* zinc telluride (ZnTe), substitutional Mg impurity at the Zn site, charge state 0, 1×10²⁰ defects per cm³: r²SCAN + T-matrix and Boltzmann transport (remark: this method missed its lab check; the change in the bonds probably reaches beyond the atoms calculated) average phonon-defect relaxation rate 1/τ at 0.5 THz, mass mismatch only 0.0093 ns⁻¹, average phonon-defect relaxation rate 1/τ at 1 THz, mass mismatch only 0.22 ns⁻¹, average phonon-defect relaxation rate 1/τ at 1.5 THz, mass mismatch only 2.7 ns⁻¹, average phonon-defect relaxation rate 1/τ at 2 THz, mass mismatch only 12 ns⁻¹
* gallium nitride (GaN), substitutional Si impurity at the N site, charge 0, 1 unpaired e⁻, defect conc. 1E20/cm³: HSE06 (partly with r²SCAN force constants) + T-matrix and Boltzmann transport (remark: the same calculation in r2SCAN missed its lab check; leaves out scattering by the defect's spin or reorientation; the change in the bonds probably reaches beyond the atoms calculated; from a small supercell, whose images affect the defect strongly) average phonon-defect relaxation rate 1/τ at 1 THz, mass mismatch only 0.0017 ns⁻¹, average phonon-defect relaxation rate 1/τ at 1.5 THz, mass mismatch only 0.0087 ns⁻¹, average phonon-defect relaxation rate 1/τ at 2 THz, mass mismatch only 0.028 ns⁻¹, average phonon-defect relaxation rate 1/τ at 3 THz, mass mismatch only 0.14 ns⁻¹, average phonon-defect relaxation rate 1/τ at 4 THz, mass mismatch only 0.58 ns⁻¹, average phonon-defect relaxation rate 1/τ at 6 THz, mass mismatch only 0.82 ns⁻¹
* C (space group Fd-3m, cubic), substitutional Co, charge state -2, 3 unpaired electrons, free-carrier scattering neglected, defect concentration 1 × 10²⁰ cm⁻³: PBEsol (partly with r²SCAN force constants) + T-matrix and Boltzmann transport (remark: the same calculation in r2SCAN missed its lab check on dopants that give free carriers; leaves out scattering by the defect's spin or reorientation; from a small supercell, whose images affect the defect strongly) average phonon-defect relaxation rate 1/τ at 4 THz, mass mismatch only 0.89 ns⁻¹, average phonon-defect relaxation rate 1/τ at 6 THz, mass mismatch only 6.9 ns⁻¹, average phonon-defect relaxation rate 1/τ at 8 THz, mass mismatch only 49 ns⁻¹, average phonon-defect relaxation rate 1/τ at 12 THz, mass mismatch only 310 ns⁻¹, average phonon-defect relaxation rate 1/τ at 16 THz, mass mismatch only 80 ns⁻¹, average phonon-defect relaxation rate 1/τ at 24 THz, mass mismatch only 77 ns⁻¹
* β-Ga2O3, substitutional Pd impurity at the Ga site, 1×10²⁰ defects per cm³ on octahedral gallium sites, each of charge +1, ignoring scattering by free electrons and holes: PBEsol (partly with r²SCAN force constants) + T-matrix and Boltzmann transport (remark: the same calculation in r2SCAN missed its lab check on dopants that give free carriers; the longest shear waves are probably too slow) average phonon-defect relaxation rate 1/τ at 1 THz, mass mismatch only 0.027 ns⁻¹
* bromellite (BeO), substitutional Ga impurity at the Be site, -1 charge state, 1 × 10²⁰ defects per cm³, excluding phonon scattering by free carriers: PBEsol (partly with r²SCAN force constants) + T-matrix and Boltzmann transport (remark: the same calculation in r2SCAN missed its lab check on dopants that give free carriers) average phonon-defect relaxation rate 1/τ at 3 THz, mass mismatch only 4.3 ns⁻¹, average phonon-defect relaxation rate 1/τ at 4 THz, mass mismatch only 26 ns⁻¹, average phonon-defect relaxation rate 1/τ at 6 THz, mass mismatch only 360 ns⁻¹, average phonon-defect relaxation rate 1/τ at 8 THz, mass mismatch only 92 ns⁻¹, average phonon-defect relaxation rate 1/τ at 12 THz, mass mismatch only 56 ns⁻¹, average phonon-defect relaxation rate 1/τ at 16 THz, mass mismatch only 74 ns⁻¹
* zinc indium gallium oxide (ZnInGaO4) (space group R3m, rhombohedral), substitutional Sc impurity at the Zn site, ordered approximant, net defect charge +1 e, 1×10²⁶ defects/m³, e-ph scattering omitted: HSE06 (partly with r²SCAN force constants) + T-matrix and Boltzmann transport (remark: the same calculation in r2SCAN missed its lab check on dopants that give free carriers; the real, disordered material conducts heat much less well) average phonon-defect relaxation rate 1/τ at 1.5 THz, mass mismatch only 0.047 ns⁻¹, average phonon-defect relaxation rate 1/τ at 2 THz, mass mismatch only 0.17 ns⁻¹
* Ge, substitutional Ta, charge state +1, off-site Ta (interstitial–vacancy-like), free-carrier scattering neglected, defect concentration 1×10²⁰ cm⁻³: HSE06 (partly with r²SCAN force constants) + T-matrix and Boltzmann transport (remark: the same calculation in r2SCAN missed its lab check on dopants that give free carriers; from a small supercell, whose images affect the defect strongly) average phonon-defect relaxation rate 1/τ at 0.5 THz, mass mismatch only 0.025 ns⁻¹, average phonon-defect relaxation rate 1/τ at 1 THz, mass mismatch only 0.56 ns⁻¹, average phonon-defect relaxation rate 1/τ at 1.5 THz, mass mismatch only 6.8 ns⁻¹, average phonon-defect relaxation rate 1/τ at 2 THz, mass mismatch only 57 ns⁻¹, average phonon-defect relaxation rate 1/τ at 3 THz, mass mismatch only 21 ns⁻¹, average phonon-defect relaxation rate 1/τ at 4 THz, mass mismatch only 9.0 ns⁻¹
* monoclinic HfO2 (space group P21/c, monoclinic), substitutional Au impurity at the Hf site, charge state -3, off-site Au (interstitial–vacancy-like), free-carrier scattering neglected, defect concentration 1×10²⁰ cm⁻³: HSE06 (partly with r²SCAN force constants) + T-matrix and Boltzmann transport (remark: the same calculation in r2SCAN missed its lab check on dopants that give free carriers; the host's anharmonic force constants fit less well than usual) average phonon-defect relaxation rate 1/τ at 1.5 THz, mass mismatch only 0.015 ns⁻¹, average phonon-defect relaxation rate 1/τ at 2 THz, mass mismatch only 0.059 ns⁻¹, average phonon-defect relaxation rate 1/τ at 3 THz, mass mismatch only 0.57 ns⁻¹, average phonon-defect relaxation rate 1/τ at 4 THz, mass mismatch only 1.4 ns⁻¹, average phonon-defect relaxation rate 1/τ at 6 THz, mass mismatch only 1.6 ns⁻¹, average phonon-defect relaxation rate 1/τ at 8 THz, mass mismatch only 0.52 ns⁻¹
* zinc-blende GaAs (space group F-43m), Pt on Ga's site, charge +1, no free-carrier scattering, 1e20 defects/cm³: PBEsol (partly with r²SCAN force constants) + T-matrix and Boltzmann transport (remark: the same calculation in r2SCAN missed its lab check on dopants that give free carriers; rough, as its electronic state depends on the k-points; the force constants are rough; sensitive to a small gap between the defect's levels) average phonon-defect relaxation rate 1/τ at 0.5 THz, mass mismatch only 0.049 ns⁻¹, average phonon-defect relaxation rate 1/τ at 1 THz, mass mismatch only 1.6 ns⁻¹, average phonon-defect relaxation rate 1/τ at 1.5 THz, mass mismatch only 51 ns⁻¹, average phonon-defect relaxation rate 1/τ at 2 THz, mass mismatch only 39 ns⁻¹, average phonon-defect relaxation rate 1/τ at 3 THz, mass mismatch only 22 ns⁻¹, average phonon-defect relaxation rate 1/τ at 4 THz, mass mismatch only 14 ns⁻¹